Simulation summary

Formula, System, Theory, Remark, Segregation energy from a substitutional site in bulk Cu (negative if bound) (most stable site) [eV]
Br at the Σ5 symmetric tilt grain boundary on the (310) plane with [001] tilt axis in fcc Cu, solute coverage of one atom per 0.81 nm², RPBE, the same calculation in r2SCAN missed its lab check, -1.03